Calculated properties

When Ca₂LaTaO₆ (C2/m, #12) is calculated with MGGAC, the orientationally averaged effective hole mass (harmonic average) is 2.316 m₀.
We ran GGA-PBEsol on PbSn₄S₅ (R-3m, #166) and found that its bulk elastic modulus is 61 GPa.
We ran HSE on LiIr (P-6m2, #187) and found that its computed band gap is 0.0 eV.
When W₂CuPd₃ (Pmm2, #25) (on the lattice of W2PtPd3) is calculated with HISS, the density of states N(E) averaged over approximately EF ± 0.2 eV is 0.372 states/eV per atom.
We ran AM05 on MgNi₂Al (P4/mmm, #123) (+1.5% uniaxial strain along [110]) and found that its lowest ω_opt(Γ) (< 0 if imaginary) is 170.1 cm^-1.
We ran SevenNet-l3i5 (machine-learned potential) on Li₂SiSeS₂ (Cc, #9) and found that its formation energy is -1.0 eV atom⁻¹.
We ran PET-OMAD-S (machine-learned potential) on Sr6Te3S2Se (C2) and found that its bulk elastic modulus is 41 GPa.
When RbKZn2P2 (P-3m1) is calculated with HSE, the volume is 26 Å³ per atom.
When K₂LiOCl (P4/mmm, #123) is calculated with GGA-PBEsol (remark: doubtful), the orientationally averaged effective hole mass (harmonic average) is 1.942 m₀.
When Ru₃Ir (Pmm2, #25) is calculated with r²SCAN (remark: doubtful), the mean Fermi speed is 5.641 10⁵ m/s.
When CdMg7S5Se3 (P3m1) is calculated with N12, the orientationally averaged effective hole mass (harmonic average) is 0.775 m₀.
When SrBiAsO₆ (P312, #149) (-2.4% biaxial strain in the (0001) plane) is calculated with GGA-PBEsol (remark: without LO-TO splitting), the highest optical phonon frequency at Γ is 654 cm^-1.
We ran mBEEF on ScNaTe₂ (R3m, #160) and found that its volume is 32 Å³ per atom.
When CaMnCr₄Se₈ (F-43m, #216) is calculated with HSE, the maximum local spin moment is 4.559 μB.
When Tl₂AlH₅ (P4/mmm, #123) is calculated with PET-OMAD-S (machine-learned potential), the formation energy is 0.2 eV atom⁻¹.
In the lab, unstrained SiC (cubic, F-43m) shows a smallest direct gap of 6.0 eV (300 K). We ran HSE on 4H-SiC (P63mc) (+4.5% shear strain between [0001] and [1-100]) and found that its computed smallest valence-to-conduction band gap at the same k-point is 4.277 eV, its energy difference ΔE with respect to the unstrained lattice is 11.09 meV/atom and its tangential stress is 7.663 GPa.